Calculated properties

1. aqueous oxidation of the Si-Si bond of Si(BH3⁻)(SiH3)(OH)-SiH3 (a cluster model of silicon with boron) by H2O2, 3 further explicit waters, etchant at 1 mol/L, a second alternative to the lowest path found, multistep oxidation: r²SCAN-D4/SMD//B3LYP-D4 (remark: this method missed its lab check; rough, as a constrained structure stands in for a saddle) effective activation Gibbs energy at 25 °C (maximum rise above the lowest preceding minimum, reactants included) 84.8 kJ mol⁻¹
2. reaction of H₃PO₄ with Al(OH)F(H₂O)–OAl(OH)₂(H₂O) (model compound for Al₂O₃) that cleaves the Al–O linkage in aqueous solution, 1 M etchant, 3 more waters treated explicitly, bond from the metal to the incoming group forms first: PBE0-D3(BJ)/SMD//B3LYP-D4 (remark: this method missed its lab check; the metal has fewer neighbors than in many solids, so may react far more easily than its film; the metal may hold too few waters; ωB97M-V's barriers on metals are below measured ones; forms with a further bridge, which can be much lower, were left out) effective activation Gibbs energy at 25 °C (maximum rise above the lowest preceding minimum, reactants included) 54.9 kJ mol⁻¹, log₁₀(k_TST/s⁻¹) per bond (25 °C, [etchant] = 1 M) 3.2
3. the aqueous cleavage of the Si-C bond of Si(OH)3-CH3 (a cluster model of a low-k organosilicate) by water, 2 further explicit waters, in pure water, an alternative to the lowest path found, dissociative path: PBE0-D3(BJ)/SMD//B3LYP-D4 (remark: this method missed its lab check; rough, as a constrained structure stands in for a saddle) effective activation Gibbs energy at 25 °C (maximum rise above the lowest preceding minimum, reactants included) 204.4 kJ mol⁻¹
4. the aqueous cleavage of the Si-C bond of SiF3-CH3 (a cluster model of a low-k organosilicate) by water, 6 further explicit waters, in pure water, associative path: r²SCAN-D4/SMD//B3LYP-D4 (remark: this method missed its lab check) effective activation Gibbs energy at 25 °C (maximum rise above the lowest preceding minimum, reactants included) 124.4 kJ mol⁻¹, log10 of the per-bond transition state theory rate in s⁻¹ at 25 °C in pure H2O -9.0
5. OH⁻-mediated Zr–O bond scission in the ZrO₂ model cluster Zr(OH)₃-OZr(OH)₃ in water, hydrolysis reaction, 6 additional explicit waters, etchant concentration 1 mol/L: LC-ωPBE-D3(BJ)/SMD//B3LYP-D4 (remark: this method missed its lab check; the metal has fewer neighbors than in many solids, so may react far more easily than its film; the metal may hold too few waters; ωB97M-V's barriers on metals are below measured ones; forms with a further bridge, which can be much lower, were left out) effective activation Gibbs energy at 25 °C (maximum rise above the lowest preceding minimum, reactants included) 44.3 kJ mol⁻¹, log₁₀(k_TST/s⁻¹) per bond (25 °C, [etchant] = 1 M) 5.0
6. splitting of Si(CH₃)(NH₂)₂-NHSiH₃ (model cluster for SiCN) at its Si–N bond by the OH⁻ anion together with the N(CH₃)₄⁺ cation in aqueous medium, 1 M pre-complexed etchant, +3 explicit H2O, associative route, alternative to the lowest route found: r²SCAN-D4/SMD//B3LYP-D4 (remark: this method missed its lab check; ωB97M-V's Si-N barriers are far below those from measured etch rates) effective activation Gibbs energy at 25 °C (maximum rise above the lowest preceding minimum, reactants included) 77.9 kJ mol⁻¹
7. aqueous oxidation of the Si-Ge bond of SiH2-Ge on an edge of a ten-atom cage cut from silicon and capped with H, as on a (100) face, with Si elsewhere (a cluster model of SiGe) by HO2⁻, reactants plus 3 explicit H2O, etchant conc. 1 M, multistep oxidative route: r²SCAN-D4/SMD//B3LYP-D4 (remark: this method missed its lab check; ωB97M-V's barriers for Ge and SiGe are far above those from measured etch rates) effective activation Gibbs energy at 25 °C (maximum rise above the lowest preceding minimum, reactants included) 36.7 kJ mol⁻¹, log₁₀(k_TST/s⁻¹) per bond (25 °C, [etchant] = 1 M) 6.4
8. HF₂⁻-mediated Sn–O bond scission in the SnO model cluster Sn(OH)-OSnOH in water, 1 M etchant, 3 more waters treated explicitly, bond from the metal to the incoming group forms first: ωB97M-V/SMD//B3LYP-D4 (remark: this method missed its lab check; rough, as its top isn't a saddle; the metal has fewer neighbors than in many solids, so may react far more easily than its film; the metal may hold too few waters; ωB97M-V's barriers on metals are below measured ones; forms with a further bridge, which can be much lower, were left out) effective activation Gibbs energy at 25 °C (maximum rise above the lowest preceding minimum, reactants included) 29.5 kJ mol⁻¹, log₁₀(k_TST/s⁻¹) per bond (25 °C, [etchant] = 1 M) 7.6
9. peroxyacetic acid oxidation of the Si-Si bond in Si(OH)₃-Si(SiH₃)(GeH₃)₂, a cluster model of SiGe, in water, reactants plus 3 explicit H2O, etchant conc. 1 M, multistep oxidative route: ωB97M-V/SMD//B3LYP-D4 (remark: this method missed its lab check) effective activation Gibbs energy at 25 °C (maximum rise above the lowest preceding minimum, reactants included) 70.6 kJ mol⁻¹, log₁₀(k_TST/s⁻¹) per bond (25 °C, [etchant] = 1 M) 0.4, log10 k_Eyring (second order, per bond, k in L mol⁻¹ s⁻¹, dilute limit, 25 °C) 0.4
10. Ge–H bond of the SiGe model cluster GeH₂(SiH₃)–H oxidized by aqueous H₂O₂ in the presence of NH₃, 3 additional explicit water molecules, 1 M preassociated etchant, single-step oxidation: LC-ωPBE-D3(BJ)/SMD//B3LYP-D4 (remark: this method missed its lab check; B3LYP-D4 and ωB97M-V disagree, so the saddle may be misplaced; ωB97M-V's barriers for Ge and SiGe are far above those from measured etch rates) effective activation Gibbs energy at 25 °C (maximum rise above the lowest preceding minimum, reactants included) 181.5 kJ mol⁻¹, log10 of the reaction rate per bond in 1/s from the Eyring equation at 25 °C with the preassociated etchant complex at 1 M -19.0
11. NH₃-assisted hydrolysis of the Si-H bond of Si(OSiH₃)₂(SiH₃)-H in aqueous solution (cluster model of silicon's native oxide), microsolvated by 3 extra waters, 1 mol/L etchant, associative route: ωB97M-V/C-PCM//B3LYP-D4 (remark: this method missed its lab check) effective activation Gibbs energy at 25 °C (maximum rise above the lowest preceding minimum, reactants included) 69.7 kJ mol⁻¹, log₁₀(k_TST/s⁻¹) per bond (25 °C, [etchant] = 1 M) 0.6
12. Si–N bond cleavage by aqueous OH⁻ in the silicon nitride cluster model Si(NH₂)₃-NH₂, microsolvated by 4 extra waters, 1 mol/L etchant, associative route: LC-ωPBE-D3(BJ)/SMD//B3LYP-D4 (remark: this method missed its lab check; ωB97M-V's Si-N barriers are far below those from measured etch rates) effective activation Gibbs energy at 25 °C (maximum rise above the lowest preceding minimum, reactants included) 64.8 kJ mol⁻¹, log₁₀(k_TST/s⁻¹) per bond (25 °C, [etchant] = 1 M) 1.4
13. OH⁻ cleavage of the Si–H bond of SiH(NH₂)₂–H in water, a hydrogen-rich nitride or polysilazane cluster model, microsolvated by 3 extra waters, 1 mol/L etchant, associative route: r²SCAN-D4/SMD//B3LYP-D4 (remark: this method missed its lab check) effective activation Gibbs energy at 25 °C (maximum rise above the lowest preceding minimum, reactants included) 48.6 kJ mol⁻¹, log₁₀(k_TST/s⁻¹) per bond (25 °C, [etchant] = 1 M) 4.3
14. the aqueous cleavage of the Ga-O bond of GaF2(H2O)-OGa(OH)2(H2O) (a cluster model of Ga2O3) by HF with H3O⁺, 3 further explicit waters, etchant at 1 mol/L, its parts already together, an alternative to the lowest path found, a path on which the metal first binds the new group: ωB97M-V/SMD//B3LYP-D4 (remark: this method missed its lab check; the metal has fewer neighbors than in many solids, so may react far more easily than its film; the metal may hold too few waters; ωB97M-V's barriers on metals are below measured ones; forms with a further bridge, which can be much lower, were left out) effective activation Gibbs energy at 25 °C (maximum rise above the lowest preceding minimum, reactants included) 49.1 kJ mol⁻¹
15. aqueous cleavage of the Ge-O bond of GeH(GeH3)2-OH (a cluster model of germanium) by acid hydrolysis with H3O⁺, microsolvated by 3 extra waters, 1 mol/L etchant, associative route: r²SCAN-D4/SMD//B3LYP-D4 (remark: this method missed its lab check; rough, as its top isn't a saddle) effective activation Gibbs energy at 25 °C (maximum rise above the lowest preceding minimum, reactants included) 31.0 kJ mol⁻¹, log₁₀(k_TST/s⁻¹) per bond (25 °C, [etchant] = 1 M) 7.4
16. OH⁻-mediated Si–O bond scission in the SiO₂ model cluster SiF₃-OSi(OH)₃ in water, +1 explicit H₂O, etchant 1 mol/L, alternative associative pathway (not the lowest-barrier one found): r²SCAN-D4/SMD//B3LYP-D4 (remark: this method missed its lab check; with so few waters the barrier may be far off) effective activation Gibbs energy at 25 °C (maximum rise above the lowest preceding minimum, reactants included) 81.6 kJ mol⁻¹
17. HF₂⁻-mediated Ti–O bond scission in the TiO₂ model cluster Ti(OH)F₂-OTi(OH)₃ in water, microsolvated by 3 additional H2O, etchant at 1 M, associative route (new group binds the metal first), not the lowest identified: PBE0-D3(BJ)/SMD//B3LYP-D4 (remark: this method missed its lab check; the metal has fewer neighbors than in many solids, so may react far more easily than its film; the metal may hold too few waters; ωB97M-V's barriers on metals are below measured ones; forms with a further bridge, which can be much lower, were left out) effective activation Gibbs energy at 25 °C (maximum rise above the lowest preceding minimum, reactants included) 58.2 kJ mol⁻¹
18. Si–N bond cleavage by aqueous OH⁻ in the silicon nitride cluster model SiF₃-NHSiH₃, microsolvated by 4 extra waters, 1 mol/L etchant, associative route: r²SCAN-D4/SMD//B3LYP-D4 (remark: this method missed its lab check; ωB97M-V's Si-N barriers are far below those from measured etch rates) effective activation Gibbs energy at 25 °C (maximum rise above the lowest preceding minimum, reactants included) 45.5 kJ mol⁻¹, log₁₀(k_TST/s⁻¹) per bond (25 °C, [etchant] = 1 M) 4.8
19. OH⁻-mediated W–O bond scission in the WO₃ model cluster WO₂(OH)-OWO₂OH in water, hydrolysis reaction, 4 additional explicit waters, etchant concentration 1 mol/L: ωB97M-V/SMD//B3LYP-D4 (remark: this method missed its lab check; the metal has fewer neighbors than in many solids, so may react far more easily than its film; the metal may hold too few waters; ωB97M-V's barriers on metals are below measured ones; forms with a further bridge, which can be much lower, were left out) effective activation Gibbs energy at 25 °C (maximum rise above the lowest preceding minimum, reactants included) 40.4 kJ mol⁻¹, log₁₀(k_TST/s⁻¹) per bond (25 °C, [etchant] = 1 M) 5.7
20. oxidation of the Si-Si bond in the silicon cluster model SiH(SiH₃)₂-SiH₃ by H₂O₂ in aqueous solution, microsolvated with 1 extra H2O, 1 mol·L⁻¹ etchant, oxidation in several steps: r²SCAN-D4/SMD//B3LYP-D4 (remark: this method missed its lab check) effective activation Gibbs energy at 25 °C (maximum rise above the lowest preceding minimum, reactants included) 136.5 kJ mol⁻¹, log₁₀(k_TST/s⁻¹) per bond (25 °C, [etchant] = 1 M) -11.1
21. the aqueous cleavage of the Si-O bond of SiF3-OSiF3 (a cluster model of SiO2) by H3PO4, 3 further explicit waters, etchant at 1 mol/L, an alternative to the lowest path found, associative path: ωB97M-V/SMD//B3LYP-D4 (remark: this method missed its lab check) effective activation Gibbs energy at 25 °C (maximum rise above the lowest preceding minimum, reactants included) 54.6 kJ mol⁻¹
22. Si–N bond cleavage in the silicon nitride cluster model Si(NHSiH₃)(OH)₂-NHSiH₃ by two HF molecules in aqueous solution, reactants plus 3 explicit H2O, preformed etchant complex conc. 1 M, associative mechanism: ωB97M-V/C-PCM//B3LYP-D4 (remark: this method missed its lab check; ωB97M-V's Si-N barriers are far below those from measured etch rates) effective activation Gibbs energy at 25 °C (maximum rise above the lowest preceding minimum, reactants included) 43.8 kJ mol⁻¹, log10 of the reaction rate per bond in 1/s from the Eyring equation at 25 °C with the preassociated etchant complex at 1 M 5.1
23. reaction of HBr with Zn(OH)(H₂O)₂–TeH (model compound for ZnTe) that cleaves the Zn–Te linkage in aqueous solution, reactants plus 3 explicit H2O, preformed etchant complex conc. 1 M, incoming group attaches to the metal first: LC-ωPBE-D3(BJ)/SMD//B3LYP-D4 (remark: this method missed its lab check; the metal has fewer neighbors than in many solids, so may react far more easily than its film; the metal may hold too few waters; ωB97M-V's barriers on metals are below measured ones) effective activation Gibbs energy at 25 °C (maximum rise above the lowest preceding minimum, reactants included) 50.4 kJ mol⁻¹, log10 of the reaction rate per bond in 1/s from the Eyring equation at 25 °C with the preassociated etchant complex at 1 M 4.0
24. reaction of H₃PO₄ with YF₂(H₂O)–OY(OH)₂(H₂O) (model compound for Y₂O₃) that cleaves the Y–O linkage in aqueous solution, 1 M etchant, 3 more waters treated explicitly, bond from the metal to the incoming group forms first: LC-ωPBE-D3(BJ)/SMD//B3LYP-D4 (remark: this method missed its lab check; rough, as its top isn't a saddle; the metal has fewer neighbors than in many solids, so may react far more easily than its film; the metal may hold too few waters; ωB97M-V's barriers on metals are below measured ones; forms with a further bridge, which can be much lower, were left out) effective activation Gibbs energy at 25 °C (maximum rise above the lowest preceding minimum, reactants included) 36.7 kJ mol⁻¹, log₁₀(k_TST/s⁻¹) per bond (25 °C, [etchant] = 1 M) 6.4